| Formula | Space group | Theory | m_e* [m₀] |
|---|---|---|---|
| BeCd3Se2Te2 | No. 25 | SG4 | 0.09 |